DFT results

Formula  Case  Theory  Remark  Result
the reaction Ru(dmbd)* → Ru* + dmbd* on Ru(10-15)  dmbd: 2,3-dimethylbutadiene  harmonic transition-state theory on rev-vdW-DF2  this method missed its lab check on barriers  base-10 logarithm of the forward reaction rate constant in s⁻¹ at 200 °C 8.5; base-10 logarithm of the forward reaction rate constant in s⁻¹ at 300 °C 9.3; base-10 logarithm of the forward reaction rate constant in s⁻¹ at 400 °C 9.8; log10 of the site-normalized backward rate constant in s⁻¹ at unit coverages, 300 °C 7.5
B–F bond scission in adsorbed BF on Mo(321) with a B precoverage of 23.4 × 10^14 cm⁻²  1.11 nm² cell  harmonic transition-state theory on RPBE//rev-vdW-DF2  the layer has a lower arrangement that the search missed  base-10 logarithm of the forward reaction rate constant in s⁻¹ at 200 °C 0.7; base-10 logarithm of the forward reaction rate constant in s⁻¹ at 300 °C 2.7; base-10 logarithm of the forward reaction rate constant in s⁻¹ at 400 °C 4.2